Within BLYP, orthorhombic MnFePtNi [Pmmm] (at 1.5 GPa) is found to have a net moment of 0.0 μB per atom.